Simulation summary

crystal, space group, method, Vzz at the Rb nucleus [×10²¹ V/m²], EFG asymmetry (Rb), magnitude of the Rb quadrupole coupling constant [MHz], highest NQR transition frequency for Rb [MHz], Vzz at the H nucleus [×10²¹ V/m²], EFG asymmetry (H)
Rb3H6TeO6Cl3, "R-3c, #167", r2SCAN, 4.51, 0.17, 14.5, 7.31, 3.47, 0.11